Simulation summary

Q: What does HISS give for a thin (100)-oriented layer of Rb2AuCuTe2 (thickness ≈ 8 Å, indices referred to the ordered cell) (remark: doubtful)?
A: The fraction of incident light absorbed by the unsupported film at 589 nm is 0.001 %.